Computed values

compound & space group & case & functional & result \\
\hline
O$_{4}$SiTi & F-43m, #216 & - & LDA & calculated maximum gap around the Fermi energy 4.035 eV; calculated occupied-unoccupied gap 4.035 eV \\
Al$_{2}$O$_{4}$Zn spinel & Fd-3m, #227 & P at the Zn position, 1 in 8 & HSE06 & calculated maximum gap around the Fermi energy 2.533 eV; calculated occupied-unoccupied gap 2.533 eV; net magnetic moment of the simulation cell (spin only) 1 μB; largest local spin magnetic moment μ$_{spin}$ 0.245 μB \\